r²SCAN run on InAlP2:Mg (P-4m2, 12.5% of Al sites, [Mg] = 1.4×10²¹ cm⁻³), ordered alloy supercell, periodic charge-neutral doping, pristine r2SCAN lattice constants (remark: not checked against measurements) finished: mean linear lattice strain if the cell were freed = 0.366 %, lattice strain along c if the cell were freed = 0.254 %, lattice strain perpendicular to c if the cell were freed = 0.422 %, linear lattice strain per dopant density = 2.69 Å³, calculated change in the band gap from the dopants' lattice strain alone = 0.025 eV
r²SCAN run on AlN, Ca–H complex (Ca(Al)–H(i)), charge +1, C1 symmetry, local vibrational mode: the 3rd highest of 3, a bend or wag of H across its bond to N finished: harmonic wavenumber = 1006 cm-1
GGA-PBEsol run on CoSi2 [Fm-3m, no. 225], random substitution of silicon by antimony, 4% of Si sites, equivalent to 2.9 per 100 total lattice sites finished: density of states at the Fermi level = 0.31 states/(eV atom)
r²SCAN + harmonic transition-state theory run on O vacancy close to the Si(001)/HfSiO4 interface, 0.4 Å into the amorphous HfSiO4 from interface 1, the upper (001) face of Si against HfSiO4, total charge 0, reaction: the O vacancy + H2 → 2 H on its cations (remark: one path at one site in one model; only H's modes are counted; no tunnelling; not checked against measurements) finished: kinetic isotope effect on the forward rate, hydrogen over deuterium (at 125 °C) = 2.8, kinetic isotope effect on the forward rate, hydrogen over deuterium (at 400 °C) = 2.3, kinetic isotope effect on the reverse rate, hydrogen over deuterium (at 125 °C) = 1.7, kinetic isotope effect on the reverse rate, hydrogen over deuterium (at 400 °C) = 1.6
r²SCAN run on La/Ta co-substituted Pca2₁ ZrO2 (La on 6.25% of cation sites, Ta on 6.25% of cation sites), (001)-oriented film at -2% biaxial strain, single Zr28La2Ta2O64 special quasirandom structure, lowest unconstrained polarization-switching path found for 32 formula units (remark: not checked against measurements) finished: switching barrier = 18.6 meV per formula unit
PBEsol on HSE06 geometries run on ordered Hf0.5Zr0.5O2 [Pc, no. 7], substitutional Mn impurity at the Hf site (Mn(Hf)), polar orthorhombic phase, Hf and Zr in alternate (001) planes, charge 0, spin 3/2, about C1 symmetry, nucleus: Zr with 7 O at 2.03 to 2.31 Å, 3.38 Å from the atom with the most spin finished: net spin on the atom (in its Voronoi cell) = 0.004 electrons
HSE run on 4H-SiC, substitutional Rh impurity at the Si site (Rh(Si)), 4H polytype, charge -2, spin 3/2, on the hexagonal site of Si, about C3v symmetry, nucleus: C with 4 Si at 1.87 to 1.91 Å, 4.79 Å from the atom with the most spin, mean of 3 alike finished: principal ¹³C hyperfine value (smallest in size) = 2.92 MHz, principal ¹³C hyperfine value (middle in size) = 2.95 MHz, principal ¹³C hyperfine value (largest in size) = 4.22 MHz, core-polarization part of the isotropic ¹³C hyperfine coupling = -0.24 MHz
PBEsol on HSE06 geometries run on α-Al2O3, Ni interstitial (Ni(i)), charge +2, spin 1, about S6 symmetry, nucleus: Al with 6 O at 1.81 to 2.08 Å, 2.83 Å from the atom with the most spin, mean of 6 alike (remark: the sign means little, as η is near 1) finished: quadrupole coupling eQVzz/h of ²⁷Al = -2.42 MHz
r²SCAN with half a core hole run on In-Ga-Zn oxide (amorphous, 2:3:1 metal atomic ratio), O atom (neighbours Ga at 1.82 Å (which has 4 O), Zn at 1.94 Å (4 O), In at 2.08 Å (5 O)), defect-free quenched configuration #8, spectral broadening 1 eV, measured ZnO peak used as the energy calibration standard (remark: such values missed their lab check; a learned potential made the glass) finished: onset of the O K-edge absorption (where the cross-section reaches 0.25 Mb) = 531.73 eV, centroid of the O K-edge absorption (over 528 to 548 eV) = 539.09 eV, peak energy of the O K-edge absorption (1st of 4 peaks) = 536.0 eV, peak energy of the O K-edge absorption (2nd of 4 peaks) = 540.1 eV, peak energy of the O K-edge absorption (3rd of 4 peaks) = 542.6 eV, peak energy of the O K-edge absorption (4th of 4 peaks) = 544.7 eV
LAK ΔSCF on r²SCAN geometries run on TiN(001)/a-SiO2/TiN(001) (+1.7 O/nm²), O atom (bonded to 2 Si at 1.68 to 1.71 Å and 1 Ti at 2.54 Å; 2.3 Å from the defect's centre; 2.3 Å into the amorphous SiO2 from the electrode's outer plane) at an O vacancy (2.0 Å into the amorphous SiO2 from the electrode's outer plane) in a stack (remark: atoms' shifts narrowly missed their lab check; one small model of the interface) finished: core-level O 1s binding-energy shift (relative to the same atom without the defect) = -0.29 eV
BEEF-vdW on rescaled rev-vdW-DF2 geometries run on outdiffusion of atomic oxygen at the silicon/titanium-terminated Ti5Si3(0001) surface, 2.1 × 10¹⁴ O atoms/cm², migration from the most favorable site 2.15–4.3 Å deep to the most favorable one no deeper than 2.15 Å (remark: not checked against measurements) finished: overall barrier (without zero-point energy) = 2.66 eV
r²SCAN ΔSCF on r²SCAN+rVV10 geometries run on (0001)-oriented hexagonal La2O3 with a hydroxylated surface carrying 10.0 OH sites per nm², O atom (bonded to Mo) of intact adsorbed MoO2Cl2, adsorption density 0.83 nm⁻² (remark: not checked against measurements; one of several forms of this termination; the surface is metastable, as it has a lower form; partly dissociated, with a bond stretched by over 18%; a bond of the surface opens) finished: initial-state part of the O 1s shift (relative to O bonded to Mo in gaseous MoO2Cl2) = -2.60 eV